Computed values

| Crystal | Symmetry | Theory | Calculated band gap Eg [eV] | measured |
|---|---|---|---|---|
| yttrium silver aluminum oxide (Y2AgAlO5) | P-6m2 | HSE06 | 4.21 | - |
| Y13HfGe7Se7 | C2 | HSE06 | 0.00 | - |
| barium magnesium zinc telluride (BaMg15Zn16Te32) | F222 | HSEsol | 2.36 | - |
| bismuth scandium oxide (BiScO4) | P4/nbm | HSE06+D3 | 2.48 | - |
| silver bismuth sulfide | Pnma | r2SCAN | 1.43 | AgBiS2 (cubic distorted rocksalt, Fm-3m): optical gap 0.9 eV (bulk) |
| BaCaCuGaO3Se | P4/nmm | HSE06+D3 | 1.94 | - |
| Ta2NbC3 | Cmcm | HSE06 | 0.00 | - |
| LiIn2S3Cl | P4332 | DD-r²SCANH with spin-orbit coupling | 3.81 | - |